Calculated properties

compound, space group, case, method, remark, surface energy σ [J/m^2]
Ba2SnWO6, R-3, (10-11) surface, DFT-r2SCAN, may be polar, 0.5
trigonal MgBeMn₂Al₄Mo₃O₁₆(0001) surface, No. 156, -, DFT-r2SCAN, may be polar, 1.4
hexagonal Co-Ni-Ga compound Co₆Ni₉Ga(202̄1) surface, No. 187, -, DFT-r2SCAN, -, 2.3
tetragonal ScNb₄C₄H(001) surface, No. 87, -, DFT-r2SCAN, -, 1.7
rhombohedral Li₂Zr₃N₄ (lithium zirconium nitride), No. 166, (022̄1) surface plane, DFT-r2SCAN, -, 1.4
BaTe2O6, Cmcm, (010) surface, r2SCAN+rVV10, -, 0.9
orthorhombic ordered InAs₀.₇₅P₀.₂₅(100) surface, No. 25, -, r2SCAN+rVV10, -, 0.7
MnNi7, Fm-3m, (331) surface, DFT-r2SCAN, -, 2.4